DFT results

Q: What does LC-ωPBE give for an O vacancy near the interface of amorphous SiO2 on amorphous InGaZnO4 (model 2) (5.4 Å into the amorphous SiO2 from interface 1, total charge 0, reaction: Si-Si + a free H atom → Si• + H-Si, or a bridge of H) (remark: one path at one site in one model; the start was held apart, and is no minimum; not checked against measurements)?
A: The total-energy change from initial to final state is -1.05 eV.

Task: estimate the r2SCAN+rVV10 result for the band of the rock of CH3 bonded to Si (18 modes per cell) on CH₃-functionalized Si(111) surface with one group bonded to each top-layer Si (1.2 nm² surface cell).
Answer: intensity-weighted band center in the harmonic approximation 760 1/cm and harmonic frequency ω of the deuterated analog (D for H) 593 1/cm

Task: estimate the binary-encounter-Bethe (BEB) theory on Hartree-Fock orbitals with an ωB97M-V threshold result for gaseous InCp (name: (cyclopentadienyl)indium) (remark: not checked against measurements).
Answer: total EI cross section (70 eV) 15.4 Å², total EI cross section (100 eV) 14.9 Å², total EI cross section (200 eV) 11.8 Å², total EI cross section (500 eV) 7.01 Å² and total EI cross section (1000 eV) 4.29 Å²

Task: estimate the rev-vdW-DF2 result for CH₄ adsorbed on the silicon-terminated (112) face of tetragonal MoSi₂ already covered with 14.5 oxygen atoms per square nanometer (supercell area of 1.24 nm²) (remark: the surface itself rearranges; the layer has a lower arrangement that the search missed; may include a further rebuilding of the surface).
Answer: internal C-H bond length of the adsorbate 1.10 angstrom

Q: What does transition-state theory on HSE06-D3(BJ)//r2SCAN+rVV10 give for the reaction N-H* + Ru(EtCp)(dmpd) → N-Ru(dmpd)* + EtCpH (Ru(EtCp)(dmpd) = (2,4-dimethylpentadienyl)(ethylcyclopentadienyl)ruthenium) on amorphous Si3N4 with 4.3 NH2 and 4.3 NH per nm² (1.16 nm² cell, gas at 10 Pa) (remark: r2SCAN+rVV10 missed its lab check on sticking probabilities; crowded by its periodic images; its edge-sharing tetrahedra may be unusually reactive; one patch of a glass that a learned potential made; the slab has a lower form; with estimated vibrations)?
A: The lg(r_net / s⁻¹) per site, competing pathways excluded, T = 150 °C is -17.2, the lg(r_net / s⁻¹) per site, competing pathways excluded, T = 250 °C is -14.1, the lg(r_net / s⁻¹) per site, competing pathways excluded, T = 350 °C is -12.1 and the lg(r_net / s⁻¹) per site, competing pathways excluded, T = 450 °C is -10.7.

Task: estimate the PBEsol on HSE06 geometries result for the complex formed by a Ga monovacancy and F incorporated on the N sublattice in hexagonal GaN (charge 0, spin 1/2, about C1 symmetry, nucleus: N with 4 Ga at 1.94 to 1.96 Å, 2.98 Å from the atom with the most spin).
Answer: ¹⁴N Fermi contact hyperfine constant 3.22 MHz, ¹⁴N anisotropic hyperfine constant b (A∥ = a + 2b) 1.89 MHz, CQ(¹⁴N) 0.10 MHz and N↑ − N↓ in the atom's Voronoi cell 0.035 electrons

Q: What does scalar-relativistic r2SCAN give for an isolated neutral Ar–Ar atom pair (best candidate found for the electronic ground state)?
A: The HOMO level at 0.45 Å separation is -1.78 eV, the HOMO level at 0.5 Å separation is -2.35 eV, the HOMO level at 0.6 Å separation is -3.63 eV, the HOMO level at 0.7 Å separation is -3.85 eV, the HOMO level at 0.8 Å separation is -3.41 eV and the HOMO level at 0.9 Å separation is -2.63 eV.

Q: What does DD-RSH-CAM give for Mo incorporated on the B sublattice in cubic BN?
A: The most positive thermodynamically stable charge state is 2 e and the lower limit of the stable charge states is -1 e.

Task: estimate the r2SCAN with HSE06 band edges result for Mo on Li's site in ferroelectric LiNbO3 (space group R3c) (in the growth that favours it most, with chemical potentials relative to the elements of 0 eV for Mo and -2.19 eV for Li) (remark: an unsure finite-size correction; not checked against measurements).
Answer: defect formation energy of the +5 charge state for EF at the valence band edge -15.56 eV, defect formation energy of the +4 charge state for EF at the valence band edge -12.87 eV and E_form (EF at midgap) -2.99 eV

Q: What does r2SCAN on r2SCAN+rVV10 geometries give for one H2 molecule in porous organosilicate glass (SiCOH) with two methyl groups to three Si (modelled as Si27C18O45H54) (at one cell's lowest site, centred 3.03 Å from the nearest atom of the undisturbed glass, closest contact H to O 2.82 Å) (remark: not checked against measurements; the glass is a bond-switching model)?
A: The ΔE_sol (free gas → dissolved state, negative if exothermic) is -0.03 eV.

Task: estimate the ωB97M-V//ωB97X-D3(BJ) result for the gas-phase dissociation RuO2F2⁻ → RuOF2 + O⁻ (remark: not checked against measurements; unsure, as CCSD(T) disagrees).
Answer: dissociation energy D_0 5.31 eV

Q: What does dielectric-dependent range-separated hybrid r2SCAN give for F replacing one S atom in an isolated Janus WSSe monolayer of 2H type (remark: such values missed their lab check)?
A: The (+/0) charge transition level above the VBM is 1.41 eV, the (+/0) charge transition level below the CBM is 1.35 eV, the absolute (+1/0) transition level (vacuum level = 0) is -4.70 eV, the (0/-) charge transition level above the VBM is 2.48 eV, the (0/-) charge transition level below the CBM is 0.28 eV and the absolute (0/-1) transition level (vacuum level = 0) is -3.63 eV.

Task: estimate the HSE06 on r2SCAN geometries (VASP) result for boron occupying the silicon site at a fault with the (4,1) stacking sequence on the (0001) plane of SiC (space group P6₃mc, No. 186) (polytype 4H, Zhdanov numbers along the outward normal of the Si face, net charge -1) (remark: not checked against measurements; uncertain by about 0.005 eV from the potential step across the fault).
Answer: segregation energy (on the site nearest the fault plane, negative if bound, from the bulk's hexagonal site, from the side of the polar fault on which the guest's energy is lower) -0.013 eV and segregation energy (on the lowest site near the fault, negative if bound, from the bulk's hexagonal site, from the side of the polar fault on which the guest's energy is lower) -0.058 eV

Task: estimate the DFT-HSE06 result for O interstitial in amorphous In-Ga-Zn-O (In:Ga:Zn = 1:2:1) (at a site where it rests at charge 0 as a peroxide ion, with O bonded to Zn at 2.00 Å, Zn at 2.03 Å, Zn at 2.14 Å, and O bonded to Ga at 2.03 Å, Fermi level at the conduction band minimum, against ½O2) (remark: a learned potential made the glass; not checked against measurements, and a related check on crystals missed; a single hole may be bound too weakly; one site in one model).
Answer: formation energy in charge state -1 0.54 eV

Q: What does HISS give for an oxygen vacancy close to the Si(001)–SiO₂ interface in structural model 2 (0.8 Å into the Si from interface 1, at a site bonded to 2 Si, Fermi level at the VBM of Si, against O2 molecules) (remark: one site in one model; not checked against measurements)?
A: The defect formation energy in charge state 0 is 4.21 eV.

Q: What does ωB97M-V//ωB97X-D3(BJ) give for the gas-phase dissociation Zr(NH2)(NMe2)2⁺ → Zr(NH2)(NMe2) + NMe2⁺ (remark: not checked against measurements; a ground state's spin is unsure; spin-contaminated; the ion is taken intact, though it has a lower isomer)?
A: The dissociation energy D_0 is 7.42 eV.

Q: What does r2SCAN with semicore states give for an O atom (bonded to 2 In and 2 Ga at 2.00 to 2.24 Å) in amorphous In-Ga-Zn oxide (In:Ga:Zn = 4:1:1) (defect-free, quenched sample 2) (remark: such values missed their lab check; a learned potential made the glass)?
A: The ¹⁷O quadrupole coupling constant (C_Q) is 2.46 MHz.

Task: estimate the HSE06 ΔSCF on r2SCAN+rVV10 geometries result for a C atom (bonded to H, 2 C and Mg; C-C 1.39 to 1.47 Å, C-Mg 2.56 Å) of intact adsorbed MgCp2 on amorphous InGaZnO4 with 6.9 OH per nm² (coverage 0.86 per nm²) (remark: not checked against measurements; one small patch, and a learned potential made the glass; the surface is metastable, as it has a lower form; partly dissociated, with a bond stretched by over 18%; a bond of the surface opens).
Answer: carbon 1s core-electron binding energy shift (ΔCEBE) relative to the C site bonded to H, 2 C and Mg in a free magnesocene molecule -1.17 eV

Q: What does ωB97M-V/SMD//B3LYP-D4 give for the second transition state in the aqueous cleavage of the Si-O bond of Si(CH3)2(OH)-OSiH3 (a cluster model of a low-k organosilicate) by OH⁻ (3 further explicit waters, etchant at 1 mol/L, associative path; at this point: Si-O breaks)?
A: The WBI of the Si–O bond to the leaving group is 0.22, the net atomic charge of the silicon centre from intrinsic atomic orbitals is 1.67 e and the leaving-oxygen IAO charge is -1.06 e.

Task: estimate the LC-ωPBE-D3(BJ)/SMD//B3LYP-D4 result for the aqueous cleavage of the Ge-Si bond of GeHF2-SiH3 (a cluster model of SiGe) by HF (3 further explicit waters, etchant at 1 mol/L, direct path with no adduct) (remark: this method missed its lab check; the change with temperature is unreliable; ωB97M-V's barriers for Ge and SiGe are far above those from measured etch rates).
Answer: lg(k/s⁻¹) per bond from Eyring theory at 80 °C and c(etchant) = 1 mol/L -16.3

Q: What does ωB97M(2)//PBE0-D3(BJ) give for the gas-phase reaction cyclo[CH2CH2CH2CHCH] → cyclo[CH2CHCH2CHCH] + H (remark: not checked against measurements)?
A: The ΔH_rxn at 298 K is 405.8 kJ/mol.

Task: estimate the DFT (LDA) result for a coherent, periodic (001) multilayer of perovskite-phase SrTiO₃ and BaZrO₃ (alternating layers 1 and 1 cation planes thick, mechanically free) (remark: not checked against measurements).
Answer: relative energy ΔE referenced to 0.5 perovskite SrTiO₃ and 0.5 perovskite BaZrO₃ 137.6 meV per formula unit

Task: estimate the DFT-r2SCAN result for polar o-Hf₀.₅Zr₀.₅O₂ co-doped on the cation sublattice with Al (6.25%) and Ta (6.25%) ((001) growth plane, -2% biaxial strain, disorder represented by a single quasi-random Hf₁₄Zr₁₄Al₂Ta₂O₆₄ supercell) (remark: not checked against measurements).
Answer: mean static dielectric constant at fixed strain 22.2, clamped out-of-plane dielectric constant of the film (static) 24.3, average high-frequency dielectric constant ε∞ 4.86, static dielectric constant along the long a axis at fixed strain 19.3, low-frequency dielectric constant along [010], clamped cell 23.0 and static dielectric constant parallel to the polarization axis c at constant strain 24.3

Task: estimate the DFT-r2SCAN result for Mg at the coincidence heterointerface of Cu(111) on Si-terminated 3C-SiC(111) (1 solute per 0.72 nm², 13:9 surface unit cell match, twist angle 13.9°, SiC strain -1.4% and -1.4%) (remark: not checked against measurements; an idealized interface, with no sites tried inside the SiC; the conductor would break within itself first).
Answer: E_seg^FS, solute from a bulk substitutional site in Cu to the Cu fracture surface (negative = binding) -0.59 eV

Q: What does LAK give for anti-rutile Ti₂N (r2SCAN-relaxed structure)?
A: The average Fermi velocity is 4.20 ×10⁵ m/s.

Q: What does r2SCAN+rVV10 give for adsorbed HF on bare Pt(111) (molecularly adsorbed at 0.94 per nm²) (remark: this method missed its lab check)?
A: The adsorption energy, defined as E(adsorbate/surface) − E(surface) − E(free adsorbate) is -0.24 eV.

Task: estimate the DFT-PBEsol result for Re impurity at the bcc-Mo Σ19(116)[11̄0] STGB (A = 0.61 nm² per solute) (remark: only its sign in r2SCAN was checked against measurements).
Answer: Rice-Wang embrittlement energy per solute atom, signed negative for embrittlers and positive for cohesion enhancers, solute not redistributed after cleavage 0.61 eV

Q: What does DFT-r2SCAN give for wurtzite Al0.67Sc0.33N with B on 8.33% of the cation sites ((0001) film at +2% biaxial strain, one quasi-random Al28Sc16B4N48 cell, single domain) (remark: not checked against measurements)?
A: The C11 is 285 GPa, the C12 is 133 GPa, the C13 is 119 GPa, the C33 is 166 GPa and the C44 is 111 GPa.

Task: estimate the PBE0-D3(BJ) on r2SCAN+rVV10 geometries result for the reaction Hf-O + H2O → Hf-OH + H-O of one molecule with one Hf-O bond in amorphous HfSiO4 (at one 2.01 Å bond picked for a low transition state, with the attacked Hf bonded to 6 O, and the leaving O to 1 Si and 1 Hf at an angle of 103° to the bond) (remark: barely checked against measurements; a learned potential made the glass; other bonds change too; probably about 0.2 eV too low, to judge by coupled cluster on molecules; the search is unsure in glasses with a metal; next to no barrier is left with zero-point energy; the attacked bond doesn't fully break).
Answer: activation energy Ea from the lowest-energy pre-reaction state at the bond 0.05 eV

Q: What does B2GP-PLYP-D3(BJ)//ωB97X-D3(BJ) give for the gas-phase ion-pair formation e⁻ + NbI3 → NbI2⁺ + I⁻ + e⁻ (remark: not checked against measurements)?
A: The reaction threshold energy from thermochemistry at 0 K is 7.66 eV.

Task: estimate the HISS result for Ca on Zr's site in monoclinic ZrO2 (space group P21/c) (net spin 1 μB at charge -1 and 0 μB at charge -2) (remark: one charge is never the lowest (negative U); from an extrapolated curve; such barriers missed their lab check, and real ones can be far lower).
Answer: Eb (Marcus), electron capture, q = -1 1.74 eV

Task: estimate the r2SCAN-D4//ωB97X-D3(BJ) result for the gas-phase dissociative electron attachment e⁻ + Hdmpd → CH3CCHC(CH2)CH3 + CH3⁻ (parent molecule: 2,4-dimethyl-1,3-pentadiene) (remark: not checked against measurements).
Answer: reaction threshold energy from thermochemistry at 0 K 3.78 eV